Calculated properties

compound  space group  case  functional  remark  result
4H-SiC  P63mc  B–vacancy complex (B_Si–V_Si), on the hexagonal site of Si and the hexagonal site of Si, net spin 1 μB at charge 0 and 0 μB at charge -1  r2SCAN  the same atoms are lower as another defect; may be a broken-symmetry spin state; the spin is unsure; such energies were too low in their lab check  E_em for electron capture at q = 0 (vertical, if radiative) 1.55 eV; vertical electron photoionization energy of the defect in charge state -1 2.30 eV; vertical emission energy for radiative hole capture at charge state -1 0.30 eV; E_abs for hole photoemission to the valence band from q = 0 (vertical) 1.06 eV
third intermediate in the aqueous cleavage of the Ge-O bond of GeCl3-OGeH3 (a cluster model of GeO2) by F⁻  -  3 further explicit waters, etchant at 1 mol/L, associative path; at this point: adduct  ωB97M-V/SMD//B3LYP-D4  -  Wiberg bond index (WBI) for the Ge-O bond to the departing group 0.41; IAO net charge q(Ge) of the central atom 1.35 e; IAO charge q(O) of the leaving atom -0.77 e; Wiberg index of the Ge–F bond just formed 0.50